First-principles data

According to DFT-r2SCAN, Zr on Ga's site next to interstitial O in β-Ga2O3 (space group C2/m) (in its lowest form at each charge) (remark: not checked against measurements) has a lowest principal value of the elastic dipole (positive if it expands the crystal) (charge +1, Fermi level at the valence band top) of 14.1 eV, a middle principal value of the elastic dipole (positive if it expands the crystal) (charge +1, Fermi level at the valence band top) of 18.1 eV and a highest principal value of the elastic dipole (positive if it expands the crystal) (charge +1, Fermi level at the valence band top) of 20.5 eV.